Computed values

At the HSE06-D3(BJ)//r²SCAN+rVV10 level, the reaction Mg* + 2 F* + 2 H2O(g) → Mg vacancy + Mg(OH)2(g) + 2 HF(g) at a top Mg atom (originally bonded to 5 F) on (110)-oriented MgF2 surface (1.58 nm² slab cell) (remark: r2SCAN+rVV10 missed its lab check on which materials etch) shows a ΔE_overall per atom removed of 7.28 eV.

At the DD-RSH-CAM level, a Cd-for-Zr substitution in zircon-type ZrSiO4 (remark: a charge may not be stable) shows an acceptor ionization energy (0/−) of 1.96 eV, a (0/−) level's depth below the conduction band minimum of 6.04 eV, a (−/2−) level relative to the valence band maximum of 2.08 eV and a (−/2−) level's depth below the conduction band minimum of 5.92 eV.

At the r2SCAN meta-GGA level, Ta diffusion along the Σ3 (112)[1-10] symmetric tilt grain boundary in fcc Rh (remark: this method missed its lab check) shows a solute segregation energy from the preferred site in bulk rhodium (negative for binding) of -0.10 eV.

At the rev-vdW-DF2//r²SCAN+rVV10 level, the etch step (*O)3Si(NH2) + H2O(g) → (*O)2Si(NH2)(OH) + *OH (H2O breaking the Si-O back bond) on (101) α-cristobalite SiO2 bearing 4.9 NH2 groups per nm² (A_cell = 1.63 nm²) (remark: r2SCAN+rVV10 missed its lab check on barriers; the surface is metastable, as it has a lower form) shows an E_a (from the adsorbed state) of 1.57 eV, a ΔE_TS vs. isolated reactants of 1.09 eV and a back-reaction barrier of 1.17 eV.

At the DFT (PBEsol) level, the band of the Al-Mo stretch of Mo bonded to three Al, two Cl and two O (mixed with the motion of the slab's own bonds; one mode per cell) at the reacting site after the step MoO2Cl2 → MoO2Cl* + Cl* on bare (111)-oriented Al (1.1 nm² per periodic cell) (remark: such values missed their lab check in r2SCAN+rVV10; the product may have lower forms; less sure, as it couples to atoms that were held) shows a harmonic vibrational frequency of 337 1/cm.

At the r2SCAN meta-GGA level, V_Ta-mediated Ni_Ta diffusion in WC-type tantalum mononitride (path: the lowest for long-range travel within one plane) (remark: a rival form or path lies close; not checked against measurements) shows an activation volume for migration (positive when the barrier increases with pressure) of 1.4 Å3, a slope of migration energy vs. tensile biaxial strain in the (001) plane of -195 meV/%, a minimum strain derivative of the migration barrier over orientations, uniaxial stress along [100] (tensile strain positive) of -111 meV/% and an upper limit over orientations of the slope of hopping barrier versus tensile strain, uniaxial loading along [100] of 14 meV/%.

According to LAK on r²SCAN geometries, a Zn atom (bonded to 5 O; to 4 O without the defect; 2.44 Å from the defect) at interstitial H (charge +1; as a hydroxyl; nearest metals Ga at 2.4 Å, Zn at 2.4 Å, Ga at 3.0 Å, Zn at 3.1 Å and Zn at 3.5 Å) in a-Ga-Zn-O (cation ratio Ga:Zn = 1:1) (remark: such values missed their lab check; a learned potential made the glass) has a ⁶⁷Zn quadrupolar coupling constant C_Q of -11.2 MHz.

At the r²SCAN+rVV10 level, the band of the antisymmetric Hf-O stretch of O bonded to two Hf and Mo (mixed with the Hf-O stretch of O bonded to two Hf and Mo; antisymmetric Mo-O stretch of O bonded to two Hf and Mo; the lower in wavenumber of 2 such; one mode per cell) at the reacting site after the step O-H* + O-MoO2Cl* → (O)2MoO2* + HCl (earlier: MoO2Cl2 binds at O-H and loses Cl as HCl) on hydroxylated (001) surface of monoclinic HfO2 with 7.6 bridging OH groups per nm² (1.1 nm² per periodic cell) (remark: the product may have lower forms; less sure, as it couples to atoms that were held) shows a contribution of the assigned motion to the band of 35 %.